Simulation summary

Li2CdSnTe4 in I-4 by HSE06+D3 -> ΔEf -0.62 eV/atom